Calculated properties

## otherwise H-saturated Si(110), reaction SiH3CH3(g) → SiH3* + CH3* (dissociative adsorption) at two bonded surface atoms (bare Si and bare Si), lateral cell area of 1.25 nm²
rev-vdW-DF2//r²SCAN+rVV10 results
remark: not checked against measurements
E_ads before reaction (negative = bound): -0.48 eV
ΔE_rxn from the separated reactants to the product: -2.13 eV

## α-cristobalite SiO2(101) with 4.9 F per nm², etch step (*O)SiF3 + HF(g) → *OH + SiF4(g) (HF breaking the last Si-O back bond; once the site has reacted with 2 HF), 1.63 nm² cell
HSE06-D3(BJ)//r²SCAN+rVV10 with a ωB97M-V cluster correction results
remark: not checked against measurements
adsorption energy E_ads before reaction (negative = exothermic): -0.35 eV
ΣE(isolated products) − ΣE(isolated reactants): -0.04 eV
reaction energy before product desorption (relative to isolated reactants): -0.44 eV
desorption energy E_des of the volatile product: 0.40 eV